Relaxed structures from a DFT study of In on Ge's site at the 90° Shockley partial in Ge (Fd-3m)

They can include metastable forms and reference structures, such as a clean host or a free molecule. Learned potentials proposed many of the starting structures, and made any amorphous part.

The defect in the dipole's cell (Ge575In, charge -1), relaxed in r2SCAN:
576
Lattice="19.6782 -19.7375 0.0104 21.9969 19.7375 -0.0297 0 0 16.0607" pbc="T T T"
Ge 20.504 -16.858 0.014
Ge 22.784 -16.021 0.013
Ge 15.733 -13.571 0.012
Ge 22.692 -13.565 0.009
Ge 18.051 -12.74 0.013
Ge 24.97 -12.701 0.006
Ge 11.009 -10.301 0.017
Ge 18.021 -10.272 0.01
Ge 24.94 -10.262 0.003
Ge 20.343 -9.451 0.008
Ge 20.376 -6.988 0.008
Ge 27.253 -7.016 -0.006
Ge 15.732 -6.16 0.002
Ge 22.7 -6.164 0.004
Ge 29.552 -6.223 0.017
Ge 8.612 -6.144 0.009
Ge 29.598 -3.794 0.025
Ge 15.835 -3.691 0.003
Ge 22.809 -3.702 0.005
Ge 3.828 -2.876 0.02
Ge 18.207 -2.88 0.002
Ge 25.142 -2.879 -0.004
Ge 18.522 -0.427 0.01
Ge 1.134 0.414 0.03
Ge 20.857 0.416 -0.009
Ge 35.513 2.802 0.005
Ge 7.675 2.918 -0.005
Ge 21.154 2.869 0.002
Ge 14.359 3.02 0.016
Ge 30.632 3.574 0.017
Ge 23.502 3.7 0.002
Ge 37.815 3.698 -0.005
Ge 16.662 3.765 0.003
Ge 30.652 6.079 0.011
Ge 16.722 6.201 0.005
Ge 23.611 6.162 0
Ge 33.001 6.93 -0.008
Ge 19.027 7.008 -0.002
Ge 25.954 6.973 0.002
Ge 25.982 9.443 -0.002
Ge 12.159 9.461 -0.015
Ge 19.046 9.456 0
Ge 14.459 10.261 0.021
Ge 21.35 10.284 -0.007
Ge 28.315 10.263 0.009
Ge 21.312 12.742 -0.01
Ge 28.289 12.74 -0.005
Ge 16.713 13.523 -0.018
Ge 23.618 13.566 -0.012
Ge 23.522 16.027 -0.014
Ge 18.889 16.841 -0.021
Ge 31.884 -3.045 0.094
Ge 3.498 -0.412 0.081
Ge 7.953 0.449 0.071
Ge 14.428 12.693 0.054
Ge 13.925 0.642 0.275
In 32.434 -0.581 0.667
Ge 11.606 0.649 1.304
Ge 34.839 -0.588 1.816
Ge 11.044 3.002 1.841
Ge 12.198 -6.083 1.943
Ge 12.234 -3.578 1.874
Ge 24.343 0.402 1.942
Ge 8.717 7.068 1.937
Ge 17.044 -16.858 2.02
Ge 19.338 -16.017 2.023
Ge 19.235 -13.559 2.018
Ge 26.126 -13.527 1.998
Ge 14.501 -12.801 2.019
Ge 21.537 -12.733 2.015
Ge 14.501 -10.303 2.011
Ge 21.503 -10.275 2.012
Ge 28.378 -10.248 1.982
Ge 16.839 -9.466 2.019
Ge 30.692 -9.491 2.003
Ge 9.839 -9.438 2.025
Ge 23.805 -9.44 2.012
Ge 30.688 -7.072 2.008
Ge 16.875 -6.986 2.022
Ge 23.834 -6.987 2.012
Ge 9.844 -6.928 2.012
Ge 19.22 -6.172 2.017
Ge 26.143 -6.168 2.003
Ge 5.033 -3.686 2.033
Ge 19.328 -3.704 2.021
Ge 26.243 -3.712 2.008
Ge 35.228 -2.989 2.019
Ge 21.677 -2.877 2.01
Ge 28.554 -2.902 2.034
Ge 7.356 -2.826 2.043
Ge 14.679 -2.817 1.987
Ge 21.969 -0.421 1.991
Ge 28.792 -0.428 1.994
Ge 17.491 0.423 2.038
Ge 39.369 0.414 1.981
Ge 4.266 2.886 2.014
Ge 17.72 2.88 2.015
Ge 24.663 2.856 1.996
Ge 34.155 3.51 2.008
Ge 27.06 3.64 1.989
Ge 20.041 3.705 2.011
Ge 6.51 3.768 1.98
Ge 13.273 3.899 1.997
Ge 34.157 6.037 1.997
Ge 27.132 6.124 1.998
Ge 20.147 6.163 2.006
Ge 13.3 6.304 2.01
Ge 29.494 6.922 2.037
Ge 15.61 7.036 2.013
Ge 22.467 6.995 2.004
Ge 29.507 9.426 2.012
Ge 15.611 9.463 2.023
Ge 22.499 9.457 2.003
Ge 17.903 10.285 2.006
Ge 24.821 10.281 2.001
Ge 17.86 12.73 2.002
Ge 24.794 12.749 1.999
Ge 20.149 13.56 1.998
Ge 27.114 13.583 2.002
Ge 20.047 16.011 1.988
Ge 22.327 16.848 1.991
Ge 22.019 19.312 1.999
Ge 32.975 -6.265 2.106
Ge 32.953 -3.841 2.124
Ge 15.178 -0.386 2.084
Ge 4.674 0.435 2.087
Ge 31.672 2.783 2.136
Ge 7.088 -0.355 2.196
Ge 31.04 0.408 2.543
Ge 11.743 -0.357 3.607
Ge 11.131 -2.765 3.909
Ge 35.837 0.359 3.858
Ge 9.889 3.855 3.862
Ge 9.874 6.278 3.921
Ge 20.514 -16.851 4.03
Ge 22.792 -16.01 4.031
Ge 15.73 -13.583 4.021
Ge 22.692 -13.559 4.023
Ge 18.049 -12.75 4.023
Ge 24.979 -12.727 4.016
Ge 11.007 -10.303 4.028
Ge 18.022 -10.284 4.021
Ge 24.941 -10.284 4.014
Ge 20.343 -9.461 4.02
Ge 27.233 -9.463 3.997
Ge 13.335 -9.429 4.009
Ge 20.375 -7 4.019
Ge 27.236 -7.036 4.008
Ge 13.351 -6.924 3.985
Ge 29.545 -6.298 4.009
Ge 22.694 -6.169 4.018
Ge 8.682 -6.055 4.03
Ge 15.713 -6.131 4.027
Ge 29.57 -3.891 4.022
Ge 36.332 -3.782 4.037
Ge 22.798 -3.712 4.015
Ge 15.789 -3.65 4.034
Ge 8.671 -3.534 4.022
Ge 3.799 -2.885 4.029
Ge 18.183 -2.865 4.029
Ge 25.118 -2.889 4.01
Ge 3.479 -0.421 4.035
Ge 25.323 -0.431 4.004
Ge 38.218 -0.434 3.961
Ge 1.152 0.424 4.009
Ge 20.87 0.415 4.033
Ge 27.629 0.377 3.961
Ge 28.161 2.81 4.043
Ge 35.498 2.822 3.984
Ge 14.295 2.908 3.981
Ge 21.166 2.87 4.014
Ge 7.624 3.016 4.014
Ge 16.607 3.711 4.017
Ge 23.515 3.697 4.002
Ge 37.815 3.687 3.99
Ge 16.7 6.164 4.018
Ge 23.622 6.166 4.006
Ge 32.998 6.926 4.012
Ge 19.009 6.985 4.011
Ge 25.968 6.98 4
Ge 12.162 7.072 4.014
Ge 19.036 9.437 4.009
Ge 12.154 9.49 4.02
Ge 26.001 9.461 4.003
Ge 14.469 10.242 4.041
Ge 21.339 10.272 4.01
Ge 28.34 10.298 4.011
Ge 21.303 12.73 4.006
Ge 28.337 12.794 4.003
Ge 16.721 13.517 4.028
Ge 23.607 13.555 4.004
Ge 23.502 16.013 3.998
Ge 18.899 16.844 4.001
Ge 18.499 -0.412 4.085
Ge 14.036 0.446 4.063
Ge 30.636 6.107 4.096
Ge 14.45 12.662 4.071
Ge 31.796 -2.979 4.16
Ge 30.595 3.613 4.16
Ge 8.055 0.628 4.299
Ge 31.196 -0.64 4.774
Ge 10.364 0.641 5.341
Ge 28.882 -0.647 5.778
Ge 34.904 -0.452 5.949
Ge 10.924 2.983 5.87
Ge 17.024 -16.865 6.035
Ge 19.325 -16.028 6.037
Ge 19.226 -13.568 6.035
Ge 26.125 -13.509 6.038
Ge 14.553 -12.743 6.028
Ge 21.529 -12.743 6.032
Ge 14.526 -10.265 6.014
Ge 21.492 -10.286 6.03
Ge 28.387 -10.256 5.999
Ge 23.795 -9.459 6.022
Ge 30.686 -9.457 6.035
Ge 9.836 -9.442 6.037
Ge 16.859 -9.449 6.026
Ge 16.889 -6.979 6.023
Ge 23.814 -7.013 6.025
Ge 30.681 -7.036 6.04
Ge 9.844 -6.937 6.034
Ge 19.23 -6.169 6.025
Ge 26.119 -6.208 6.017
Ge 12.192 -6.091 6.01
Ge 26.175 -3.774 6.023
Ge 5.016 -3.707 6.026
Ge 19.339 -3.708 6.025
Ge 12.222 -3.588 5.984
Ge 28.475 -3.028 6.008
Ge 21.684 -2.876 6.024
Ge 35.172 -2.923 6.022
Ge 7.319 -2.822 6.019
Ge 21.967 -0.423 6.041
Ge 24.292 0.424 6.024
Ge 39.383 0.411 5.957
Ge 4.274 2.9 6.027
Ge 17.706 2.87 6.027
Ge 24.628 2.876 6.025
Ge 13.235 3.742 5.998
Ge 20.037 3.697 6.019
Ge 27.001 3.689 6.021
Ge 34.319 3.664 6.025
Ge 6.523 3.793 6.042
Ge 34.23 6.14 6.015
Ge 13.269 6.188 6.005
Ge 20.143 6.159 6.019
Ge 27.106 6.16 6.024
Ge 8.734 7.049 5.955
Ge 15.577 6.986 6.028
Ge 22.468 6.984 6.014
Ge 15.596 9.425 6.043
Ge 22.498 9.447 6.014
Ge 29.491 9.467 6.035
Ge 17.898 10.245 6.021
Ge 24.82 10.267 6.012
Ge 17.872 12.686 6.018
Ge 24.788 12.735 6.008
Ge 20.15 13.555 6.014
Ge 27.106 13.565 6.009
Ge 20.061 16.013 6.008
Ge 22.342 16.851 6.01
Ge 22.06 19.321 5.992
Ge 32.979 -6.26 6.079
Ge 32.949 -3.835 6.119
Ge 14.633 -2.816 6.068
Ge 6.809 -0.384 6.127
Ge 4.507 0.433 6.065
Ge 17.32 0.427 6.096
Ge 31.992 2.806 6.131
Ge 29.456 6.985 6.06
Ge 14.894 -0.348 6.203
Ge 32.622 0.391 6.439
Ge 10.232 -0.389 7.618
Ge 10.853 -2.802 7.915
Ge 27.909 0.346 7.858
Ge 36.04 0.373 7.93
Ge 9.892 3.843 7.911
Ge 20.512 -16.855 8.046
Ge 22.791 -16.016 8.044
Ge 15.735 -13.568 8.042
Ge 22.698 -13.558 8.039
Ge 18.053 -12.739 8.044
Ge 24.977 -12.692 8.037
Ge 11.006 -10.297 8.046
Ge 18.021 -10.271 8.04
Ge 24.95 -10.249 8.033
Ge 13.343 -9.456 8.024
Ge 20.343 -9.451 8.038
Ge 27.251 -9.431 8.008
Ge 13.376 -6.967 8.001
Ge 20.373 -6.989 8.039
Ge 27.271 -6.991 8.024
Ge 15.73 -6.161 8.033
Ge 22.697 -6.165 8.034
Ge 29.579 -6.189 8.045
Ge 8.612 -6.141 8.039
Ge 36.322 -3.794 8.008
Ge 8.53 -3.666 8.028
Ge 15.832 -3.691 8.034
Ge 22.8 -3.703 8.037
Ge 18.204 -2.881 8.034
Ge 25.129 -2.878 8.027
Ge 18.515 -0.428 8.044
Ge 25.495 -0.43 7.964
Ge 38.349 -0.435 7.986
Ge 20.845 0.418 8.027
Ge 28.2 2.813 7.985
Ge 35.526 2.814 8.035
Ge 7.676 2.918 8.025
Ge 21.148 2.87 8.034
Ge 14.359 3.017 8.046
Ge 23.495 3.703 8.033
Ge 37.828 3.703 8.026
Ge 16.663 3.76 8.033
Ge 30.644 6.093 8.041
Ge 16.725 6.195 8.034
Ge 23.607 6.165 8.03
Ge 9.867 6.264 7.964
Ge 32.997 6.934 8.02
Ge 12.166 7.038 8.007
Ge 19.029 7.005 8.029
Ge 25.948 6.978 8.033
Ge 25.98 9.448 8.028
Ge 12.16 9.459 8.013
Ge 19.049 9.452 8.032
Ge 14.46 10.256 8.047
Ge 21.352 10.281 8.023
Ge 28.309 10.276 8.041
Ge 21.316 12.738 8.021
Ge 28.286 12.749 8.026
Ge 16.721 13.508 8.013
Ge 23.621 13.564 8.019
Ge 23.526 16.024 8.018
Ge 18.896 16.833 8.013
Ge 29.613 -3.743 8.052
Ge 3.832 -2.876 8.051
Ge 3.511 -0.411 8.114
Ge 1.151 0.418 8.065
Ge 7.955 0.45 8.101
Ge 30.618 3.587 8.06
Ge 14.433 12.689 8.077
Ge 31.928 -2.982 8.169
Ge 13.925 0.64 8.306
Ge 32.495 -0.639 8.709
Ge 11.606 0.649 9.335
Ge 34.801 -0.63 9.768
Ge 12.234 -3.577 9.905
Ge 11.044 3.001 9.871
Ge 19.237 -13.558 10.048
Ge 26.127 -13.526 10.029
Ge 14.503 -12.799 10.049
Ge 21.539 -12.732 10.045
Ge 14.5 -10.301 10.041
Ge 21.504 -10.274 10.041
Ge 28.379 -10.247 10.011
Ge 16.839 -9.466 10.05
Ge 30.692 -9.494 10.03
Ge 23.807 -9.439 10.042
Ge 30.685 -7.076 10.036
Ge 23.834 -6.987 10.041
Ge 9.844 -6.926 10.042
Ge 19.218 -6.172 10.048
Ge 26.144 -6.168 10.032
Ge 12.198 -6.082 9.973
Ge 26.234 -3.715 10.034
Ge 35.224 -3.022 10.04
Ge 21.673 -2.876 10.042
Ge 14.678 -2.817 10.019
Ge 21.96 -0.42 10.026
Ge 28.787 -0.448 9.98
Ge 24.33 0.407 9.977
Ge 39.385 0.418 10.01
Ge 4.269 2.887 10.045
Ge 17.718 2.879 10.048
Ge 24.654 2.86 10.026
Ge 34.17 3.523 10.031
Ge 27.049 3.646 10.02
Ge 20.04 3.705 10.044
Ge 6.513 3.77 10.01
Ge 13.274 3.897 10.027
Ge 34.157 6.047 10.023
Ge 27.126 6.13 10.027
Ge 20.146 6.162 10.039
Ge 13.301 6.302 10.039
Ge 15.612 7.029 10.039
Ge 22.465 6.995 10.037
Ge 8.718 7.069 9.967
Ge 29.503 9.437 10.04
Ge 15.615 9.454 10.047
Ge 22.499 9.457 10.036
Ge 17.905 10.282 10.037
Ge 24.82 10.282 10.034
Ge 17.864 12.726 10.036
Ge 24.795 12.749 10.032
Ge 20.153 13.555 10.029
Ge 27.115 13.585 10.035
Ge 20.051 16.006 10.022
Ge 22.331 16.846 10.021
Ge 22.031 19.311 10.027
Ge 17.051 -16.856 10.051
Ge 19.344 -16.015 10.053
Ge 9.838 -9.435 10.055
Ge 16.874 -6.985 10.052
Ge 32.974 -6.283 10.124
Ge 5.036 -3.685 10.066
Ge 19.325 -3.704 10.053
Ge 28.546 -2.912 10.068
Ge 7.358 -2.826 10.074
Ge 15.176 -0.386 10.118
Ge 4.683 0.437 10.119
Ge 17.489 0.422 10.073
Ge 31.701 2.761 10.132
Ge 29.485 6.936 10.06
Ge 32.957 -3.86 10.178
Ge 7.094 -0.354 10.227
Ge 31.08 0.349 10.411
Ge 11.741 -0.357 11.639
Ge 11.131 -2.765 11.941
Ge 35.794 0.347 11.863
Ge 9.889 3.854 11.892
Ge 24.979 -12.728 12.046
Ge 24.94 -10.284 12.045
Ge 20.343 -9.461 12.049
Ge 27.232 -9.465 12.027
Ge 13.335 -9.429 12.039
Ge 20.377 -6.999 12.049
Ge 27.235 -7.038 12.038
Ge 13.351 -6.924 12.016
Ge 29.545 -6.306 12.04
Ge 22.696 -6.167 12.047
Ge 22.802 -3.709 12.044
Ge 25.123 -2.885 12.039
Ge 25.353 -0.426 12.019
Ge 38.199 -0.436 11.957
Ge 1.16 0.425 12.037
Ge 27.672 0.376 11.979
Ge 35.491 2.818 12.01
Ge 14.294 2.908 12.012
Ge 21.165 2.87 12.047
Ge 7.624 3.016 12.045
Ge 16.607 3.711 12.05
Ge 23.514 3.698 12.036
Ge 37.81 3.683 12.017
Ge 23.622 6.166 12.038
Ge 9.874 6.276 11.95
Ge 32.999 6.925 12.042
Ge 19.008 6.985 12.044
Ge 25.967 6.981 12.033
Ge 12.162 7.07 12.043
Ge 19.035 9.437 12.042
Ge 12.154 9.488 12.049
Ge 26.001 9.461 12.035
Ge 21.339 10.272 12.043
Ge 28.34 10.297 12.044
Ge 21.304 12.729 12.039
Ge 28.337 12.794 12.036
Ge 23.607 13.555 12.036
Ge 23.504 16.012 12.029
Ge 18.899 16.846 12.028
Ge 20.516 -16.851 12.061
Ge 22.794 -16.01 12.061
Ge 15.728 -13.585 12.05
Ge 22.692 -13.559 12.053
Ge 18.048 -12.751 12.053
Ge 11.007 -10.304 12.057
Ge 18.022 -10.284 12.051
Ge 8.683 -6.056 12.062
Ge 15.713 -6.131 12.058
Ge 29.571 -3.899 12.051
Ge 36.326 -3.767 12.083
Ge 15.789 -3.65 12.066
Ge 8.671 -3.534 12.054
Ge 3.8 -2.885 12.061
Ge 18.183 -2.865 12.062
Ge 3.484 -0.421 12.064
Ge 18.5 -0.412 12.12
Ge 14.034 0.446 12.095
Ge 20.872 0.415 12.07
Ge 28.163 2.815 12.064
Ge 30.636 6.101 12.096
Ge 16.699 6.165 12.05
Ge 14.472 10.231 12.06
Ge 14.455 12.647 12.089
Ge 16.718 13.526 12.054
Ge 31.805 -3.011 12.198
Ge 30.599 3.608 12.152
Ge 8.055 0.628 12.332
Ge 31.249 -0.646 12.693
Ge 10.363 0.641 13.374
Ge 28.942 -0.653 13.781
Ge 10.924 2.983 13.901
Ge 14.53 -10.261 14.044
Ge 28.383 -10.263 14.029
Ge 26.121 -6.206 14.047
Ge 12.192 -6.092 14.04
Ge 26.186 -3.768 14.049
Ge 12.221 -3.589 14.016
Ge 28.491 -3.032 14.042
Ge 7.318 -2.823 14.05
Ge 34.887 -0.431 13.972
Ge 39.368 0.411 13.966
Ge 13.234 3.744 14.029
Ge 34.237 6.145 14.046
Ge 13.268 6.19 14.036
Ge 8.732 7.044 13.985
Ge 22.468 6.984 14.047
Ge 22.498 9.447 14.047
Ge 24.821 10.266 14.045
Ge 17.864 12.695 14.049
Ge 24.788 12.734 14.04
Ge 20.145 13.558 14.044
Ge 27.106 13.563 14.042
Ge 20.056 16.016 14.041
Ge 22.339 16.852 14.037
Ge 22.051 19.32 14.007
Ge 17.016 -16.865 14.062
Ge 19.319 -16.03 14.066
Ge 19.223 -13.57 14.065
Ge 26.123 -13.513 14.069
Ge 14.556 -12.738 14.058
Ge 21.527 -12.744 14.062
Ge 21.492 -10.287 14.06
Ge 23.795 -9.46 14.052
Ge 30.682 -9.465 14.064
Ge 9.838 -9.446 14.068
Ge 16.862 -9.446 14.056
Ge 16.893 -6.977 14.053
Ge 23.816 -7.011 14.054
Ge 30.676 -7.046 14.073
Ge 9.844 -6.94 14.065
Ge 32.984 -6.294 14.094
Ge 19.234 -6.167 14.056
Ge 5.015 -3.709 14.058
Ge 19.344 -3.706 14.055
Ge 21.692 -2.875 14.055
Ge 35.145 -2.91 14.059
Ge 14.633 -2.816 14.099
Ge 21.989 -0.422 14.068
Ge 4.504 0.431 14.098
Ge 17.32 0.428 14.128
Ge 24.325 0.42 14.051
Ge 31.989 2.832 14.103
Ge 4.271 2.898 14.058
Ge 17.706 2.873 14.06
Ge 24.637 2.874 14.054
Ge 20.038 3.698 14.052
Ge 27.01 3.685 14.052
Ge 34.318 3.673 14.053
Ge 6.521 3.791 14.072
Ge 20.143 6.16 14.051
Ge 27.112 6.155 14.052
Ge 15.575 6.991 14.059
Ge 29.466 6.964 14.083
Ge 15.594 9.431 14.074
Ge 29.497 9.452 14.06
Ge 17.894 10.252 14.051
Ge 32.945 -3.886 14.151
Ge 6.807 -0.384 14.159
Ge 14.894 -0.347 14.234
Ge 32.607 0.45 14.344
Ge 10.231 -0.39 15.651
Ge 10.852 -2.803 15.947
Ge 27.964 0.34 15.889
Ge 9.891 3.843 15.942
Ge 27.239 -9.449 16.038
Ge 13.378 -6.968 16.031
Ge 36.31 -3.777 16.044
Ge 25.533 -0.435 15.993
Ge 38.347 -0.428 15.999
Ge 36.039 0.361 15.978
Ge 28.216 2.809 16.013
Ge 9.867 6.264 15.995
Ge 12.165 7.04 16.038
Ge 13.345 -9.457 16.055
Ge 8.529 -3.668 16.058
